Calculated properties

| formula | space group | case | functional | computed widest DOS gap near the Fermi level E_F [eV] | computed highest occupied to lowest unoccupied eigenvalue gap [eV] |
|---|---|---|---|---|---|
| BSeS | #2 | - | r2SCAN+D3(BJ) | 1.990 | 1.990 |
| Mg2PdO4 | #74 | calcium substitutional on magnesium (6-fold site), 1-in-16 replacement | vdW-DF-C09 | 0.482 | 0.482 |
| ScIn2N3 | #164 | - | DFT (r2SCAN) | 1.639 | 1.639 |
| Ge2Bi2Se5 | - | bromine substitutional on selenium (next to 3 Bi) in a sheet, with 20% bromine | WC | 0.796 | 0.000 |